Calculated properties

## Pb₂Sb₂S₅ in #62
r2SCAN+rVV10 results
conduction-band density-of-states effective mass: 0.99 m₀
conduction band effective density of states Nc at 300 K: 2.5e+19 cm⁻³
energy difference between the first and second conduction bands: 0.00 eV
hole effective mass mp*: 0.82 m₀
density-of-states mass md* for holes: 1.3 m₀
300 K effective density of valence-band states NV: 3.5e+19 cm⁻³

## ordered LiHf₀.₅Zr₀.₅RhGe in #115
r²SCAN results
conduction-band density-of-states effective mass: 2.9 m₀
conduction band effective density of states Nc at 300 K: 1.2e+20 cm⁻³
energy difference between the first and second conduction bands: 0.00 eV
hole effective mass mp*: 0.98 m₀
density-of-states mass md* for holes: 3.4 m₀
300 K effective density of valence-band states NV: 1.6e+20 cm⁻³

## LaSnF₇ in #14
r²SCAN results
conduction-band density-of-states effective mass: 0.94 m₀
conduction band effective density of states Nc at 300 K: 2.3e+19 cm⁻³
energy difference between the first and second conduction bands: 0.38 eV
hole effective mass mp*: 20 m₀
density-of-states mass md* for holes: 17 m₀
300 K effective density of valence-band states NV: 1.8e+21 cm⁻³

## CaAgBiSe₃ in #11
r2SCAN+rVV10 results
conduction-band density-of-states effective mass: 0.69 m₀
conduction band effective density of states Nc at 300 K: 1.4e+19 cm⁻³
energy difference between the first and second conduction bands: 0.38 eV
hole effective mass mp*: 1.1 m₀
density-of-states mass md* for holes: 3.0 m₀
300 K effective density of valence-band states NV: 1.3e+20 cm⁻³